Task: estimate the PBE result for the (1 0 0) Rh3Ni2 surface (space group C2/m, No. 12) (7.5 Å thick film).
Answer: density of states within about 0.2 eV of the Fermi energy 1.829 states/eV per atom, spin polarization ratio near the Fermi energy -13.95 % and maximum spin magnetic moment on a single atom 0.765 μB